With transition-state theory on optB88-vdW//r²SCAN+rVV10, we obtain for the reaction HfCl4 → HfCl3* + Cl* at a full inhibitor layer of FC6H4NH2 (bound by FC6H4NH2 + OH* → C6H5NF* + H2O; 3.3 per nm²) on non-crystalline HfO$_{2}$ with 6.7 surface OH groups per square nanometer (1.19 nm² cell, gas at 10 Pa) (remark: not checked against measurements; from a constrained structure, not a true saddle; one patch of a glass that a learned potential made; the top may be a constrained point on the way into the layer; the top of the way in, as none of the reaction's own was located; with estimated vibrations) a base-10 logarithm of the per-site net rate in s⁻¹ at 150 °C, assuming no competing reactions of -3.2, a base-10 logarithm of the per-site net rate in s⁻¹ at 250 °C, assuming no competing reactions of -2.7 and a base-10 logarithm of the per-site net rate in s⁻¹ at 350 °C, assuming no competing reactions of -2.6. Calculations on the reaction Hf(NMe2)4 → Hf(NMe2)3* + NMe2* (Hf(NMe2)4 = tetrakis(dimethylamido)hafnium) at a full inhibitor layer of 1,3-diisopropylimidazol-2-ylidene (bound by IiPr → C9H15N2* + ½ H2; 1.9 per nm²) on clean (0001) surface of ruthenium (1.57 nm² cell) with optB88-vdW//r²SCAN+rVV10 (remark: not checked against measurements; from a constrained structure, not a true saddle) yield a saddle-point energy relative to the isolated reactants of 4.21 eV, an E$_{TS}$ − E$_{IS}$, with the adsorbed state as initial state (IS) of 5.15 eV and a ΔE$_{TS}$, inhibited minus uninhibited surface, each at its best site of 6.77 eV. With transition-state theory on optB88-vdW//r²SCAN+rVV10, we obtain for MoO2Cl2 adsorbed on a full inhibitor layer of pyrrole (bound by pyrrole → C4H4N* + ½ H2; 3.9 per nm²), less one molecule per cell, on bare TiN(100) (1.78 nm² cell) (remark: not checked against measurements; with estimated vibrations) an Arrhenius desorption activation energy of the intact molecule at 400 °C of 3.25 eV, a decadic logarithm of the molecular desorption rate constant in s⁻¹ at 250 °C of -12.2, a decadic logarithm of the molecular desorption rate constant in s⁻¹ at 400 °C of -5.2 and a decadic logarithm of the molecular desorption rate constant in s⁻¹ at 550 °C of -0.8. With RPBE//r²SCAN+rVV10, we obtain for the reaction C3H9Si* → CH3* + C2H6Si* at a full inhibitor layer of (dimethylamino)trimethylsilane (bound by SiMe3(NMe2) → SiC3H9* + C2H6N*; 1.2 per nm²) on W(110), with half a layer of O in threefold hollows (2×1) (1.70 nm² cell) (remark: r2SCAN+rVV10 missed its lab check on layers' densities and losses) a ΔE‡ of 1.86 eV.